DFT results

Ti3AlC(001)/m-HfO2(001)/Ti3AlC(001) MIM structure, O atom (bonded to 2 Hf at 2.02 to 2.05 Å and 1 Y at 2.27 Å; bonded to the added Y; 4.8 Å into the monoclinic HfO2(001) from the electrode's outer plane) at Y on Hf's site (2.9 Å into the monoclinic HfO2(001) from the electrode's outer plane) in a stack; LAK ΔSCF on r2SCAN geometries (remark: atoms' shifts narrowly missed their lab check; one small model of the interface; the stack's own moments are left out); XPS binding-energy shift of O 1s from the same atom's defect-free value: -0.27 eV
hydrogen-passivated Si(100)-2×1 surface with a single H on every dimer atom, O atom (in C5H12CuNO; bonded to C and Cu) of the adsorbed product of the step Si-H* + Cu(dmap)2 → Si-Cu(dmap)* + Hdmap (dmap = 1-dimethylamino-2-propoxo), 0.85 nm⁻² coverage; PBEsol ΔSCF on r2SCAN+rVV10 geometries (remark: not checked against measurements; the product may have lower forms); E_B(O 1s) − E_B(O 1s of O bonded to 2 H in gas-phase H2O): -5.49 eV
clean bixbyite Y2O3(111) surface, O atom (bonded to H and C, and to Y of the surface) of intact adsorbed HCOOH, 0.52 nm⁻² coverage; HSE06 ΔSCF on r2SCAN+rVV10 geometries (remark: not checked against measurements; at best metastable, as a reacted form is lower); O 1s core-level shift with respect to the O atom bound to H and C in gaseous HCOOH: -3.31 eV
α-cristobalite SiO2(101) surface carrying 4.9 Si-H per nm², O atom (in OH; bonded to H, and to Si of the surface; accepting an H bond from O) of reacted O3 (split into OH (with H from the slab, on Si) and HO2 (with H from the slab, on Si)), 0.61 nm⁻² coverage; HSE06 ΔSCF on r2SCAN+rVV10 geometries (remark: not checked against measurements; other products may be lower); BE(O 1s) − BE(O 1s, O bonded to O in O3 gas): -3.09 eV
Pt/a-HfO2/Pt junction with (111)-oriented electrodes, O atom (bonded to 3 Hf at 2.00 to 2.15 Å; 2.8 Å from the defect's centre; 3.1 Å into the amorphous HfO2 from the electrode's outer plane) at interstitial N (0.9 Å outside the electrode's outer plane) in a stack; LAK ΔSCF on r2SCAN geometries (remark: atoms' shifts narrowly missed their lab check; one small model of the interface; the stack has a lower, rebuilt form; the shift's zero is unsure by a few tenths of an eV); O 1s core-level shift relative to the mean binding energy 3 to 5.5 Å from the metal in defect-free amorphous HfO2: -0.33 eV
nitrided SiO2/Si(001), added O atom (bonded to 1 H at 0.96 Å and 1 Si at 1.61 Å with an angle of 123°; 5.0 Å into the amorphous SiO2 from the interface) at a Si dangling bond (backed by three O) with added OH (charge 0; 5.4 Å into the amorphous SiO2 from the interface) in a stack; PBEsol ΔSCF on HSE06 geometries (remark: atoms' shifts narrowly missed their lab check; one small model of the interface); core-level shift (CLS) of O 1s from its mean binding energy inside the pristine (defect-free) amorphous SiO2: -0.19 eV; initial-state O 1s CLS vs. the mean line of the defect-free a-SiO2 interior: -0.39 eV; screening contribution to the O 1s binding-energy shift with respect to the average inside the a-SiO2 without the defect: 0.20 eV
amorphous In-Ga-Zn oxide (In:Ga:Zn = 4:1:1), O atom (neighbours Ga at 1.88 Å (which has 4 O), Ga at 1.98 Å (4 O), Zn at 2.10 Å (4 O), In at 2.18 Å (5 O); 2.41 Å from the defect) at an O vacancy holding one H (charge +1; as H on metal; the missing O was bonded to 2 In, 1 Ga and 1 Zn; nearest metals Ga at 1.6 Å, Zn at 2.1 Å, In at 2.4 Å, In at 2.5 Å and Ga at 3.2 Å); HSE06 ΔSCF on r2SCAN geometries (remark: not checked against measurements; a learned potential made the glass; without the cell's charged background, about 0.2 eV higher per unit of positive charge); ΔBE(O 1s) relative to the O mean in the defect-free film: 1.23 eV
hydroxyl-covered anatase TiO2(001) with a terminal OH density of 4.7 × 10¹⁴ cm⁻², O atom (bonded to H and P; donating an H bond to O; O-P 1.57 Å) of intact adsorbed BuPO3H2, 0.78 nm⁻² coverage; HSE06 ΔSCF on r2SCAN+rVV10 geometries (remark: not checked against measurements; the real surface's full reconstruction is left out); core-level O 1s binding-energy shift (relative to O bonded to H and P in gaseous BuPO3H2): -0.91 eV
a-SiO2/a-InGaZnO4 stack, O atom (bonded to 2 Ga at 1.85 to 1.86 Å and 1 In at 2.20 Å; 2.5 Å from the defect's centre; 2.4 Å into the amorphous InGaZnO4 from the interface) at an O vacancy with 2 N in place of 2 O beside it (charge +2; 1.1 Å into the amorphous InGaZnO4 from the interface) in a stack; r2SCAN ΔSCF on HSE06 geometries (remark: atoms' shifts narrowly missed their lab check; one small model of the interface; includes a wider rearrangement of the stack; an unsure alignment); core-level shift (CLS) of O 1s from its mean binding energy inside the pristine (defect-free) amorphous InGaZnO4: 0.84 eV
β-Si3N4(0001) with 6.0 Si-H and 6.0 NH per nm², O atom (in OH; bonded to H, and to Si of the surface; donating an H bond to N) of reacted O3 (split into OH (with H from the slab, on Si), O (on Si) and O (on N)), 0.67 nm⁻² coverage; HSE06 ΔSCF on r2SCAN+rVV10 geometries (remark: not checked against measurements; other products may be lower); BE(O 1s) − BE(O 1s, O bonded to O in O3 gas): -5.26 eV
a-HfO2-coated WS2 monolayer, O atom (bonded to 3 Hf at 2.02 to 2.13 Å; 1.8 Å from the defect's centre; 3.3 Å into the amorphous HfO2 from the interface) at an O vacancy (charge +2; 4.2 Å into the amorphous HfO2 from the interface) in a stack; HSE06 ΔSCF on HSE06+D3(BJ) geometries (remark: atoms' shifts narrowly missed their lab check; one small model of the interface); XPS binding-energy shift of O 1s from the same atom's defect-free value: 1.16 eV
HfO2-on-SiO2 dielectric stack on the (110) surface of silicon, O atom (bonded to 3 Hf at 2.01 to 2.07 Å; 2.4 Å from the defect's centre; 1.2 Å into the amorphous HfO2 from the SiO2/HfO2 interface nearest the channel's lower face) at interstitial H (charge -1; 0.3 Å into the amorphous HfO2 from the SiO2/HfO2 interface nearest the channel's lower face) in a stack; PBEsol ΔSCF on HSE06 geometries (remark: atoms' shifts narrowly missed their lab check; one small model of the interface; includes this model's interface dipole); O 1s XPS peak shift on the binding-energy scale, measured from the mean position inside the defect-free amorphous SiO2 covering the top of the channel: -1.78 eV; initial-state ΔE_B of O 1s relative to the mean line in amorphous SiO2 on the channel's upper surface without the defect: -0.80 eV; O 1s shift, final-state (screening) part, relative to the mean line inside the defect-free amorphous SiO2 on the upper face of the channel: -0.98 eV